First-principles data

When V5C2 in C2/c is calculated with r2SCAN, the E_f is -0.45 eV/atom.

When Au4 Ge2 Hg1 S7 (11-1) in Cc, #9 is calculated with r2SCAN, the surface formation energy is 0.16 J/m^2.

We ran PBEsol on the (105) surface of SmCo2Si2 in I4/mmm (no spin) and found that its electron work function is 3.60 eV.

We ran an estimate of Ce³⁺'s light (r2SCAN+U ΔSCF and a learned potential's force constants, scaled to measurement) on F6 Si1 Sr1 in R-3, #148 and found that its est. Ce(III) 5d-to-4f transition energy in emission is 4.45 eV.